compound, space group, theory, computed bandgap energy [eV]
SrRbSb, "P4/nmm, no. 129", DD-RSH-CAM, 2.00